First-principles data

| Formula | Space group | System | Theory | Remark | Result |
|---|---|---|---|---|---|
| Ta adatom on Al-terminated Al₃Ta(110) at an Al precoverage of 6.5 nm⁻² | - | 1.4 nm² cell | optB88-vdW//rev-vdW-DF2 | the same calculation in rev-vdW-DF2 missed its lab check on clean surfaces; an adsorbed state may be short-lived | ΔE_form vs. Ta(s) 1.58 eV; change in adsorbate binding energy from the clean surface (positive = weakened, negative = strengthened) -0.56 eV |
| the gas-phase protolysis IrClF5 + HCl → IrCl2F4 + HF | - | - | ωB97M-V//ωB97X-D3(BJ) | this method missed its lab check on activation energies; one step's saddle wasn't found in DFT; strong spin-orbit coupling is left out | relative enthalpy of the transition state at 298 K, quartet path, step 2/2, versus separated reactants 51.5 kJ/mol |
| the gas-phase silylation W(CH3)6 + Si2H6 → W(SiH3)(CH3)5 + SiH3CH3 | - | - | PBE0-D3(BJ)//ωB97X-D3(BJ) | not checked against measurements | enthalpy of reaction at 298 K -58.1 kJ/mol |
| clean β-Si₃N₄(0001) surface | - | C atom (in C5HF6O2; bonded to H and 2 C, and to Si of the surface) of reacted hexafluoroacetylacetone (enol) (split into C5HF6O2 (on N and Si) and H (on N)), coverage 0.67 per nm² | r2SCAN ΔSCF on r2SCAN+rVV10 geometries | its lab check passed, but had no case like this; the surface is metastable, as it has a lower form; other products may be lower | C 1s binding energy (referenced to the vacuum level of the adsorbate-free surface, calibrated to one measured line) 290.18 eV |
| reaction chd* → cyclo[CH2CHCHCHCHCH]* + H* on Al/Ru-terminated RuAl(110) | - | chd: 1,3-cyclohexadiene | harmonic transition-state theory on RPBE//rev-vdW-DF2 | - | log10 k_fwd (s⁻¹) at 200 °C 10.4; log10 k_fwd (s⁻¹) at 300 °C 10.7; log10 k_fwd (s⁻¹) at 400 °C 11.0; log10 of the backward rate constant in site⁻¹ s⁻¹ at 300 °C and unit coverages 7.1; log10 of the reactive sticking coefficient at 300 °C -1.1 |
| initially bare TiN(100), after adsorbing 5.6 S per nm² | - | 0.71 nm² cell | r2SCAN+rVV10 | a rebuilt layer, which a real surface needn't reach | initial-state mean Bader charge of the surface titanium atoms that go on to bond 1 added S 1.84 e; average Bader charge on surface Ti atoms with 1 added S, after surface modification 1.93 e; pre-modification average Ti–N back-bond distance (bonds that remain unbroken) at surface Ti sites that bind 1 added S 2.092 Å; mean bond distance from surface Ti carrying 1 added S to its back-bonded N neighbours, intact bonds, after modification 2.183 Å |
| orthorhombic HfO₂ (hafnium(IV) oxide) | Pca2₁, no. 29 | Ta_Hf-Al_Hf associate, charge -1, spin 1/2, about C1 symmetry, nucleus: O with 1 Ta at 2.11 Å and 3 Hf at 2.12 to 2.26 Å, 2.11 Å from the atom with the most spin | PBEsol on HSE06 geometries | the electron may be partly the host's own | ¹⁷O A_iso 1.76 MHz; anisotropic ¹⁷O hyperfine coupling constant b (A∥ = a + 2b) -3.28 MHz; site spin magnetisation (Voronoi-cell integration) 0.042 electrons |
| ordered Hf₀.₅Zr₀.₅O₂ | Cmmm, no. 65 | Re_Hf center | DD-RSH-CAM | - | upper limit of the stable charge-state range 3 e |